We ran r²SCAN+rVV10 on rhombohedral Bi2Se3(0001) on tetragonal ZrO2(101) and found that its work of separation is 0.308 J m⁻², its shortest interatomic distance across the interface is 3.06 angstrom and its dipole-induced potential shift at the interface is -0.0869 eV.
We ran a dielectric-dependent hybrid+SOC on BaHf0.75Ti0.25O3/BaSn0.75Ge0.25O3 on BaSn0.75Ge0.25O3(001) and found that its valence-band edge of BaHf0.75Ti0.25O3 above that of BaSn0.75Ge0.25O3 is 0.0180 eV, its calculated band gap Eg of BaHf0.75Ti0.25O3 is 4.50 eV and its calculated band gap Eg of BaSn0.75Ge0.25O3 is 2.53 eV.
We ran r²SCAN on CaAuIn [No. 62] and found that its energy liberated by reaction with solid Al is 0.34 eV per Al atom.
We ran r²SCAN+rVV10 on hexagonal Ti2AlC(0001) on cubic V3Si(111) and found that its work of separation is 3.79 J m⁻², its shortest interatomic distance across the interface is 2.41 angstrom and its contact potential is 0.492 eV.